{"formula": "Pt (platinum)", "sg": "Fm-3m", "case": "Ar trapped at a vacancy, Ar adjacent to 12 Pt", "xc": "r2SCAN+rVV10 on rescaled r2SCAN geometries", "remark": "not checked against measurements; run without spin, though r2SCAN would give the crystal moments; the small cell strains the interstitial, raising its energy", "vacancy trapping energy of interstitial argon neglecting zero-point energy (positive when trapping is favorable) [eV]": 5.77, "Ar–vacancy binding energy (relative to interstitial Ar, positive for attraction, with r2SCAN ZPE correction) [eV]": 5.76}
{"formula": "TiAlN2", "sg": "I41/amd", "case": "Ar trapped at a vacancy of Ti, Ar next to 6 N and 7 Ti and 5 Al, one Al atom moved from its own site to a site of Ti", "xc": "DFT-r2SCAN", "remark": "not checked against measurements; the small cell strains the interstitial, raising its energy; the lone vacancy reconstructs, with one Al atom moved from its own site to a site of Ti", "vacancy trapping energy of interstitial argon neglecting zero-point energy (positive when trapping is favorable) [eV]": 5.44, "ZPE-corrected binding energy of interstitial argon to the vacancy (positive for attraction) [eV]": 5.44}